DFT results

- Sn7Mn4Tm4 (I4/mmm): r²SCAN shear elastic modulus 48 GPa, elastic modulus 117 GPa
- InSc2N (P6_3/mmc): r²SCAN calculated band gap 0.0 eV
- GaV2N MAX phase: GGA-PBEsol shear elastic modulus 113 GPa, elastic modulus 283 GPa
- IrZr2 (I4/mcm): r²SCAN theoretical density 10.19 g/cm3, E_compound − E_competing phases 33 meV per atom, cohesive energy (E_coh) 6.90 eV/atom, D(EF) 0.97 per eV per atom
- HfY4N5 (I4): r²SCAN V/N 14 Å3/atom
- In2Pd2Mg (P-3m1): optB86b-vdW theoretical density 7.99 g/cm3, E_compound − E_competing phases -4 meV per atom, D(EF) 0.35 per eV per atom
- RuCuO4 (Pnc2): vdW-DF-cx net magnetization 0.0 μ_B/atom
- Mg5(PO4)3F (P63/m): DD-RSH-CAM calculated band gap 9.9 eV
- GaMg2AgS4 (Pmn2_1): r²SCAN+rVV10 V/N 22 Å3/atom
- La3Sb2S (Fddd): r²SCAN+rVV10 V/N 32 Å3/atom
- Co5Ti4Mg (R-3m): r²SCAN shear elastic modulus 91 GPa, elastic modulus 227 GPa
- ordered MgGeAs0.5P1.5 (C2): r²SCAN a-axis lattice thermal conductivity at 300 K (r2SCAN, phonon BTE) 18.47 W/(m K), κL along b at 300 K (r2SCAN, phonon BTE) 15.98 W/(m K), c-axis κ_lat at 300 K from first-principles Boltzmann transport (r²SCAN) 18.08 W/(m K), Λ at κ_cum/κL = 0.5 (r2SCAN phonon BTE, 300 K) 175.8 nm, directionally averaged lattice thermal conductivity κl at 300 K for a monoisotopic composition (Peierls–Boltzmann equation, r2SCAN) 18.22 W/(m K), four-phonon contribution to the total scattering rate of heat-carrying phonons at 300 K (BTE, r2SCAN) 6.4 %
- PaLuO4 (P4/mmm): TASK calculated band gap 3.0 eV
- ZrLu2O5 (C2/c), temperature: 300: Boltzmann equation in r²SCAN mean κ_lat at T = 300 K obtained by solving the phonon Boltzmann equation with r2SCAN force constants 5.67 W/(m K), lattice contribution to the thermal conductivity along the least conducting axis at 300 K, calculated by solving the BTE with the r²SCAN functional 5.36 W/(m K), anisotropy factor κ_lat(max)/κ_lat(min) at T = 300 K from the BTE with the r2SCAN meta-GGA 1.12, mean relative phonon linewidth at 300 K (r2SCAN) 2.1 %, off-diagonal share of the lattice thermal conductivity at 300 K from r2SCAN Boltzmann transport 6.32 %
- HfMo2O8 (hafnium molybdate) (C2/m): r²SCAN+rVV10 theoretical density 5.32 g/cm3, E_compound − E_competing phases 22 meV per atom, cohesive energy (E_coh) 6.32 eV/atom
- AgGa3As2Se2 (P-4m2): HSE calculated band gap 0.9 eV
- Hf3Zr (P63/mmc), (30-31) surface: r²SCAN γ_surf 1.9 J m⁻²
- AgBi2Se3Cl (C2/m), temperature: 900, bands: hse06, carriers: electrons, doping: 19: strained cells' levels (r²SCAN, without spin-orbit coupling) electron DP constant 1.8 eV
- IrMg2Lu (Cmcm): r²SCAN heat of formation -0.5 eV/atom
- BiSn3In (P2_1/m): r²SCAN+rVV10 heat of formation 0.1 eV/atom
- La3MgN (Pm-3m): r²SCAN, with independent particles Im(ñ) of the film at 365 nm 1.69, 365 nm refractive index (RI) of the film 1.46
- CuAu-ordered AIS, temperature: 300, mass of: Ag, mass: 63.5: Boltzmann equation in r²SCAN, with Ag's mass set to 63.5 average lattice thermal conductivity at 300 K (BTE, r2SCAN) with the atomic mass of one element changed 1.68 W/(m K), r2SCAN Boltzmann-transport lattice thermal conductivity κl along the best-conducting direction at 300 K after mass substitution on one element 1.91 W/(m K), minimum over directions of the lattice thermal conductivity κl at 300 K from r2SCAN Boltzmann transport with mass substitution on one element 1.22 W/(m K), lattice thermal conductivity anisotropy κ_max/κ_min at 300 K with one element's mass changed (BTE, r2SCAN) 1.56, direction-averaged κL at 300 K without isotope scattering (r2SCAN phonon BTE, modified atomic mass for one element) 1.69 W/(m K), mean phonon Γ/ω at 300 K (r2SCAN BTE, atomic mass of one species altered) 4.23 %
- AgPtO2 (P2/m), temperature: 300, mass of: Ag, mass: 27.0: Boltzmann equation in r²SCAN, with Ag's mass set to 27 wave-like tunneling fraction of the lattice thermal conductivity at 300 K from the Boltzmann transport equation in r2SCAN with the mass of one element altered 2.14 %, r2SCAN BTE 4ph share of heat-carrying phonon scattering at T = 300 K with mass substitution on one element 25.5 %, mean free path above which phonons carry half of the heat at 300 K (Boltzmann transport equation, r²SCAN, altered mass for one element) 19.7 nm, lattice thermal conductivity along the a axis at 300 K from the Boltzmann transport equation in r2SCAN with the atomic mass of one element changed 4.70 W/(m K), κL along b at 300 K (r2SCAN, phonon BTE, modified mass for one element) 14.42 W/(m K), r²SCAN Boltzmann transport lattice thermal conductivity κ_lat along c at 300 K with an artificial mass for one element 10.14 W/(m K)
- ZrLa2S5(001) surface (Pnma): r²SCAN IP 6.2 eV
- CdCa4Se5 (R3m), temperature: 300, grain: 20, mass of: Cd, mass: 200.6: Boltzmann equation in the hybrid HSE06, with Cd's mass set to 200.6 ⟨κl⟩ (300 K, BTE, HSE06, one element assigned a different mass) 2.98 W/(m K), κL along the highest-κL direction with one element's mass modified (BTE, HSE06, 300 K) 3.80 W/(m K), HSE06 Boltzmann-transport lattice thermal conductivity κl along the poorest-conducting direction at 300 K after mass substitution on one element 1.35 W/(m K), ratio of maximum to minimum directional lattice thermal conductivity at 300 K from the Boltzmann transport equation with HSE06 and a modified atomic mass for one element 2.81, average κL without isotope scattering at 300 K (HSE06 BTE, one element's mass modified) 3.04 W/(m K), average fractional linewidth Γ/ω at T = 300 K from the HSE06 phonon BTE with a fictitious mass for one atomic species 1.96 %
- Ca3Al2O6 (C3A) (R-3): HSE calculated Eg^dir 5.25 eV
- CdAsP (Pna2_1): r²SCAN shear elastic modulus 26 GPa, elastic modulus 67 GPa
- MgCd2O3 (Cmc21), (110) surface: r²SCAN γ_surf 1.1 J m⁻²
- Al3Zn3Ti2 (P4mm): r²SCAN theoretical density 5.18 g/cm3, E_compound − E_competing phases 11 meV per atom, cohesive energy (E_coh) 3.46 eV/atom, D(EF) 0.34 per eV per atom
- Ir2LaAs2 (P4/nmm): rev-vdW-DF2 net magnetization 0.0 μ_B/atom
- CoFe3 (P4/mmm): r²SCAN heat of formation -0.1 eV/atom
- RhLaP (I4_1md): r²SCAN V/N 21 Å3/atom